## HfO2 (amorphous, 6.7 surface F per nm²), reaction Ru(tmm)(CO)3 → Ru(tmm)(CO)2* + CO (Ru(tmm)(CO)3 = tricarbonyl(trimethylenemethane)ruthenium) at a full inhibitor layer of butanethiol (bound by BuSH + F* → C4H9S* + HF; 4.2 per nm²), less one molecule per cell,, in-plane cell area 1.19 nm², pressure of the gas 10 Pa
transition-state theory on rev-vdW-DF2//r2SCAN+rVV10 results
remark: not checked against measurements; one patch of a glass that a learned potential made; the slab has a lower form; with estimated vibrations
Arrhenius activation energy for reaction from the adsorbed state (250 °C): 1.86 eV
decadic logarithm of the rate coefficient in s⁻¹ for reaction out of the adsorbed state at 250 °C: -5.3
log10 of the backward rate constant (s⁻¹) at 250 °C: 11.3
log10 of the reaction probability at 250 °C: -17.8

## disordered RuO2 layer on Ru(0001), with 3.8 OH per nm² (a model of ruthenium's native oxide), carrying the product of O-H* + MoF6 → O-MoF5* + HF, reaction MoF5* + H2 → MoHF4* + HF, in-plane cell area 1.57 nm², pressure of the gas 10 Pa
transition-state theory on rev-vdW-DF2//r2SCAN+rVV10 results
remark: not checked against measurements; its electronic state is in doubt; one patch of a glass that a learned potential made; the precursor's own reaction is doubtful
Arrhenius activation energy for reaction from the adsorbed state (250 °C): 1.21 eV
decadic logarithm of the rate coefficient in s⁻¹ for reaction out of the adsorbed state at 250 °C: -0.6
log10 of the reaction probability at 250 °C: -14.0

## non-crystalline TiO2 with 4.1 surface OH groups per square nanometer, reaction O-H* + TiCl4 → O-TiCl3* + HCl at a full inhibitor layer of acetylacetone (enol) (bound by Hacac + OH* → C5H7O2* + H2O; 2.0 per nm²), less one molecule per cell,, in-plane cell area 1.46 nm², pressure of the gas 10 Pa
transition-state theory on rev-vdW-DF2//r2SCAN+rVV10 results
remark: not checked against measurements; one patch of a glass that a learned potential made; with estimated vibrations
Arrhenius activation energy for reaction from the adsorbed state (250 °C): 0.45 eV
decadic logarithm of the rate coefficient in s⁻¹ for reaction out of the adsorbed state at 250 °C: 8.7
log10 of the backward rate constant (s⁻¹) at 250 °C: 8.9
−kB d ln k_des/d(1/T) of the gaseous product at 250 °C: 0.26 eV
common logarithm of k_des in s⁻¹ for the volatile product at 250 °C: 12.7
log10 of the reaction probability at 250 °C: -2.1

## bare TiN(100) surface, reaction MoCl5 → MoCl4* + Cl* at a full inhibitor layer of phenol (bound by phenol → C6H5O* + ½ H2; 5.6 per nm²), less one molecule per cell,, in-plane cell area 1.78 nm², pressure of the gas 10 Pa
transition-state theory on optB88-vdW//r2SCAN+rVV10 results
remark: not checked against measurements; each molecule is taken to wait as the bound ion; from a constrained structure, not a true saddle; its electronic state is in doubt; the adsorbed precursor is ionized, so this holds only at about one per cell; the top may be a constrained point on the way into the layer; with estimated vibrations
Arrhenius activation energy for reaction from the adsorbed state (400 °C): 2.12 eV
decadic logarithm of the rate coefficient in s⁻¹ for reaction out of the adsorbed state at 400 °C: -4.7

## methylated amorphous SiO2 (a model of SiOCH), with 2.8 Si-CH3 and 1.4 OH per nm², carrying the product of O-H* + MoCp2H2 → O-MoH2(C5H5)* + CpH, reaction MoH2(C5H5)* + H2 → MoH3* + CpH, in-plane cell area 1.45 nm², pressure of the gas 10 Pa
transition-state theory on optB88-vdW//r2SCAN+rVV10 results
remark: not checked against measurements; a higher saddle may lie on the way; an unconfirmed saddle; one patch of a glass that a learned potential made; the slab may have a lower form
Arrhenius activation energy for reaction from the adsorbed state (250 °C): 0.80 eV
decadic logarithm of the rate coefficient in s⁻¹ for reaction out of the adsorbed state at 250 °C: 4.8
log10 of the reaction probability at 250 °C: -28.0

## clean (110) surface of tungsten, reaction Hf(NMe2)4 → C8H23HfN4* + H* (by C-H scission; Hf(NMe2)4 = tetrakis(dimethylamido)hafnium) at a full inhibitor layer of benzenethiol (bound by PhSH → C6H5S* + ½ H2; 2.0 per nm²), less one molecule per cell,, in-plane cell area 1.48 nm², pressure of the gas 10 Pa
transition-state theory on rev-vdW-DF2//r2SCAN+rVV10 results
remark: not checked against measurements; with estimated vibrations
Arrhenius activation energy for reaction from the adsorbed state (250 °C): 0.40 eV
decadic logarithm of the rate coefficient in s⁻¹ for reaction out of the adsorbed state at 250 °C: 9.3
log10 of the backward rate constant (s⁻¹) at 250 °C: 6.4
log10 of the reaction probability at 250 °C: 0.0

## bare amorphous Al2O3, reaction Ru(PhEt)(Et-chd) → Ru(PhEt)* + Et-chd (Ru(PhEt)(Et-chd) = (1-ethyl-1,4-cyclohexadiene)(ethylbenzene)ruthenium), 1.11 nm² cell, gas at 10 Pa
transition-state theory on rev-vdW-DF2//r2SCAN+rVV10 results
remark: this method missed its lab check on sticking probabilities; a higher saddle may lie on the way; a lower path may exist; crowded by its periodic images; includes a rearrangement of the surface; one patch of a glass that a learned potential made; the saddle may be that of another motion
Arrhenius activation energy for reaction from the adsorbed state (250 °C): 1.99 eV
decadic logarithm of the rate coefficient in s⁻¹ for reaction out of the adsorbed state at 250 °C: -3.4

## AlN(0001), with NH2 on three in four of the top Al atoms and NH3 on the rest, carrying the product of Mo(cht)(CO)3 → Mo(cht)(CO)2* + CO, reaction Mo(cht)(CO)2* + H2 → Mo(cht)(CO)2(H2) (which leaves the surface), in-plane cell area 1.00 nm², pressure of the gas 10 Pa
transition-state theory on ωB97M-V//r2SCAN+rVV10 results
remark: not checked against measurements; a higher saddle may lie on the way; an unconfirmed saddle; the polar slab has an unscreened field
Arrhenius activation energy for reaction from the adsorbed state (250 °C): 0.69 eV
decadic logarithm of the rate coefficient in s⁻¹ for reaction out of the adsorbed state at 250 °C: 4.9
log10 of the reaction probability at 250 °C: -7.4

## amorphous MoO3 with 4.1 OH per nm² (a model of molybdenum's native oxide), reaction O-H* + MoCl5 → O-MoCl4* + HCl at a full inhibitor layer of (dimethylamino)trimethylsilane (bound by SiMe3(NMe2) + H* → SiC3H9* + C2H7N; 2.7 per nm²), less one molecule per cell,, 1.46 nm² cell, gas at 10 Pa
transition-state theory on r2SCAN+rVV10 results
remark: not checked against measurements; from a constrained structure, not a true saddle; one patch of a glass that a learned potential made; the products lie above the transition state; with estimated vibrations
Arrhenius activation energy for reaction from the adsorbed state (400 °C): 0.66 eV
log10 of the pre-exponential factor for the reaction from the adsorbed state in s⁻¹ at 400 °C: 13.2
decadic logarithm of the rate coefficient in s⁻¹ for reaction out of the adsorbed state at 400 °C: 8.3
log10 of the reaction probability at 400 °C: -1.7

## adsorbate-free (111) surface of CoSi2 whose outermost trilayer is Si-Co-Si, reaction [C6H5N]H* + Hf(NMe2)4 → [C6H5N]Hf(NMe2)3* + HNMe2 (Hf(NMe2)4 = tetrakis(dimethylamido)hafnium) at a full inhibitor layer of aniline (bound by aniline → C6H6N* + H*; 3.6 per nm²), less one molecule per cell,, in-plane cell area 1.10 nm², pressure of the gas 10 Pa
transition-state theory on r2SCAN+rVV10 results
remark: not checked against measurements; an unconfirmed saddle; the true top may be higher; with estimated vibrations
Arrhenius activation energy for reaction from the adsorbed state (250 °C): 0.52 eV
log10 of the pre-exponential factor for the reaction from the adsorbed state in s⁻¹ at 250 °C: 7.4
decadic logarithm of the rate coefficient in s⁻¹ for reaction out of the adsorbed state at 250 °C: 2.4
log10 of the reaction probability at 250 °C: -8.6

## clean (10-10) surface of ruthenium, reaction MoCl5 → MoCl4* + Cl* at a full inhibitor layer of (dimethylamino)trimethylsilane (bound by SiMe3(NMe2) → SiC5H14N* + ½ H2; 2.2 per nm²), less one molecule per cell,, in-plane cell area 0.92 nm², pressure of the gas 10 Pa
transition-state theory on optB88-vdW//r2SCAN+rVV10 results
remark: not checked against measurements; its electronic state is in doubt; r2SCAN+rVV10's magnetism here may be an artefact; with estimated vibrations
Arrhenius activation energy for reaction from the adsorbed state (400 °C): 0.52 eV
decadic logarithm of the rate coefficient in s⁻¹ for reaction out of the adsorbed state at 400 °C: 9.3
log10 of the backward rate constant (s⁻¹) at 400 °C: 8.3
log10 of the forward turnover frequency in s⁻¹ at 400 °C, neglecting the reverse reaction: 4.1

## bare cubic TaN(100), distorted, reaction MoO2Cl2 → MoO2Cl* + Cl* at a full inhibitor layer of bis(dimethylamino)dimethylsilane (bound by SiMe2(NMe2)2 → SiC4H12N* + C2H6N*; 1.3 per nm²), less one molecule per cell,, 1.54 nm² cell, gas at 10 Pa
transition-state theory on rev-vdW-DF2//r2SCAN+rVV10 results
remark: not checked against measurements; its electronic state is in doubt; the ideal slab's distortion is peculiar to this cell; with estimated vibrations
Arrhenius activation energy for reaction from the adsorbed state (400 °C): 0.72 eV
decadic logarithm of the rate coefficient in s⁻¹ for reaction out of the adsorbed state at 400 °C: 7.8
log10 of the reaction probability at 400 °C: 0.0

## Cu(100) bearing 0.5 ML of fourfold-hollow Cl in a centred (2×2) arrangement, reaction MoO2Cl2 → MoO2Cl2 (which only trades Cl with the surface, and is left with no bond to it), in-plane cell area 1.01 nm², pressure of the gas 10 Pa
transition-state theory on optB88-vdW//r2SCAN+rVV10 results
remark: r2SCAN+rVV10 missed its lab check on sticking probabilities; a higher saddle may lie on the way; the saddle may be that of another motion
Arrhenius activation energy for reaction from the adsorbed state (250 °C): 0.65 eV
decadic logarithm of the rate coefficient in s⁻¹ for reaction out of the adsorbed state at 250 °C: 5.2
log10 of the forward turnover frequency in s⁻¹ at 250 °C, neglecting the reverse reaction: -3.3

## dimerized (100) face of Si0.5Ge0.5 (2×1 reconstruction, every dimer atom singly H-terminated), reaction Ge-H* + Ru(dmbd)(CO)3 → Ge-Ru(CO)3(dmbd·H)* (Ru(dmbd)(CO)3 = tricarbonyl(2,3-dimethylbutadiene)ruthenium), in-plane cell area 1.22 nm², pressure of the gas 10 Pa
transition-state theory on ωB97M-V//r2SCAN+rVV10 results
remark: r2SCAN+rVV10 missed its lab check on sticking probabilities; one random arrangement of the alloy; the saddle may be that of another motion
Arrhenius activation energy for reaction from the adsorbed state (250 °C): 1.51 eV
decadic logarithm of the rate coefficient in s⁻¹ for reaction out of the adsorbed state at 250 °C: -2.2
log10 of the backward rate constant (s⁻¹) at 250 °C: -0.7
log10 of the forward turnover frequency in s⁻¹ at 250 °C, neglecting the reverse reaction: -10.2

## amorphous Si3N4 with 4.3 F and 4.3 NH per nm², reaction Ru(PhEt)(Et-chd) → Ru(PhEt)* + Et-chd (Ru(PhEt)(Et-chd) = (1-ethyl-1,4-cyclohexadiene)(ethylbenzene)ruthenium), 1.16 nm² cell, gas at 10 Pa
transition-state theory on ωB97M-V//r2SCAN+rVV10 results
remark: r2SCAN+rVV10 missed its lab check on sticking probabilities; a higher saddle may lie on the way; a lower path may exist; an approximate top, which may be no true saddle; crowded by its periodic images; its edge-sharing tetrahedra may be unusually reactive; one patch of a glass that a learned potential made; the slab has a lower form
Arrhenius activation energy for reaction from the adsorbed state (250 °C): 2.10 eV
decadic logarithm of the rate coefficient in s⁻¹ for reaction out of the adsorbed state at 250 °C: -6.4

## (0001)-oriented wurtzite ZnO with a hydroxyl-terminated surface carrying 5.6 bridged OH groups/nm², reaction O-H* + Hf(NEtMe)4 → O-Hf(NEtMe)3* + HNEtMe (Hf(NEtMe)4 = tetrakis(ethylmethylamido)hafnium), in-plane cell area 1.08 nm², pressure of the gas 10 Pa
transition-state theory on HSE06-D3(BJ)//r2SCAN+rVV10 results
remark: r2SCAN+rVV10 missed its lab check on sticking probabilities; crowded by its periodic images; includes a rearrangement of the surface; other bonds change too; the polar slab has an unscreened field; with estimated vibrations
Arrhenius activation energy for reaction from the adsorbed state (250 °C): 0.50 eV
decadic logarithm of the rate coefficient in s⁻¹ for reaction out of the adsorbed state at 250 °C: 9.5

## bare C54-TiSi2(001), reaction C5H4N* + H2 → pyridine + H* at a full inhibitor layer of pyridine (bound by pyridine → C5H4N* + H*; 3.8 per nm²), 1.57 nm² cell, gas at 10 Pa
transition-state theory on rev-vdW-DF2//r2SCAN+rVV10 results
remark: r2SCAN+rVV10 missed its lab check on layers' densities and losses; a higher saddle may lie on the way; may be too slow, as its settled product isn't used; other bonds change too; the slab has a lower form
Arrhenius activation energy for reaction from the adsorbed state (250 °C): 1.33 eV
decadic logarithm of the rate coefficient in s⁻¹ for reaction out of the adsorbed state at 250 °C: 0.2
log10 of the backward rate constant (s⁻¹) at 250 °C: 6.2
log10 of the reaction probability at 250 °C: -15.2

## amorphous Si2N2O with surface coverages of 1.7 nm⁻² for NH2, 3.4 nm⁻² for OH and 3.4 nm⁻² for NH, reaction O-H* + Mo(PhEt)2 → O-Mo(PhEt)(PhEt·H)* (Mo(PhEt)2 = bis(ethylbenzene)molybdenum), in-plane cell area 1.18 nm², pressure of the gas 10 Pa
transition-state theory on ωB97M-V//r2SCAN+rVV10 results
remark: r2SCAN+rVV10 missed its lab check on sticking probabilities; a higher saddle may lie on the way; a lower path may exist; an unconfirmed saddle; from a constrained structure, not a true saddle; its edge-sharing tetrahedra may be unusually reactive; one patch of a glass that a learned potential made; the slab has a lower form
Arrhenius activation energy for reaction from the adsorbed state (250 °C): 1.67 eV
decadic logarithm of the rate coefficient in s⁻¹ for reaction out of the adsorbed state at 250 °C: -4.2
log10 of the backward rate constant (s⁻¹) at 250 °C: 5.6
log10 of the forward turnover frequency in s⁻¹ at 250 °C, neglecting the reverse reaction: -8.7

## Si(100)-2×1 fully covered by H–Si–Si–OH dimers with the same orientation along the row, reaction O-H* + Hf(MeCp)2Me(OMe) → O-Hf(MeCp)2Me* + MeOH (Hf(MeCp)2Me(OMe) = methoxo(methyl)bis(methylcyclopentadienyl)hafnium), in-plane cell area 1.18 nm², pressure of the gas 10 Pa
transition-state theory on ωB97M-V//r2SCAN+rVV10 results
remark: r2SCAN+rVV10 missed its lab check on sticking probabilities
Arrhenius activation energy for reaction from the adsorbed state (250 °C): 0.43 eV
decadic logarithm of the rate coefficient in s⁻¹ for reaction out of the adsorbed state at 250 °C: 7.4
log10 of the backward rate constant (s⁻¹) at 250 °C: 5.4
log10 of the reaction probability at 250 °C: -2.9

## clean (111) surface of rhodium, reaction Ru(tmm)(CO)3 → C7H5O3Ru* + H* (by C-H scission; Ru(tmm)(CO)3 = tricarbonyl(trimethylenemethane)ruthenium) at a full inhibitor layer of (dimethylamino)trimethylsilane (bound by SiMe3(NMe2) → SiC5H14N* + ½ H2; 2.0 per nm²), less one molecule per cell,, in-plane cell area 0.99 nm², pressure of the gas 10 Pa
transition-state theory on optB88-vdW//r2SCAN+rVV10 results
remark: not checked against measurements; crowded by its periodic images; its electronic state is in doubt; r2SCAN+rVV10's magnetism here may be an artefact; with estimated vibrations
Arrhenius activation energy for reaction from the adsorbed state (250 °C): 0.48 eV
decadic logarithm of the rate coefficient in s⁻¹ for reaction out of the adsorbed state at 250 °C: 8.5